Simulation summary

r2SCAN+rVV10 run on antiparallel-stacked SnSe₂ bilayer in the AbC AcB configuration, under a vertical pressure of 2 GPa, sites lettered from the bottom, anions in capitals (remark: not checked against measurements) finished: valence band maximum relative to the vacuum above (at 0.29 of the way from Γ to M) = -6.276 eV, share of the valence band maximum on layer 1 from the bottom = 60 %, share of the valence band maximum on layer 2 from the bottom = 40 %, conduction band minimum relative to the vacuum above (at M) = -5.313 eV, share of the conduction band minimum on layer 1 from the bottom = 33 %, share of the conduction band minimum on layer 2 from the bottom = 67 %
r2SCAN+rVV10 run on 3-layer WSe₂ with mixed 3R/2H stacking (AbA BcB CbC), sites lettered from the bottom, anions in capitals (remark: not checked against measurements) finished: valence band maximum relative to the vacuum above (at Γ) = -5.134 eV, share of the valence band maximum on layer 1 from the bottom = 18 %, share of the valence band maximum on layer 2 from the bottom = 59 %, share of the valence band maximum on layer 3 from the bottom = 23 %, conduction band minimum relative to the vacuum above (at 0.53 of the way from Γ to K) = -3.780 eV, share of the conduction band minimum on layer 1 from the bottom = 28 %